Simulation summary

When CaTaN2 (calcium tantalum nitride) in R-3m, rhombohedral is calculated with GGA-PBEsol, the bulk modulus is 215 GPa.